## one HF molecule on free-standing monolayer h-BN with a triangular 16-atom hole (ten B and six N) whose 12 rim atoms are replaced by O, relaxed defect not equivalent on both faces, the upper face chosen by convention
r2SCAN+rVV10 results
zero-point vibrational energy (ZPVE) correction at the penetration transition state, referenced to the free gas: 0.070 eV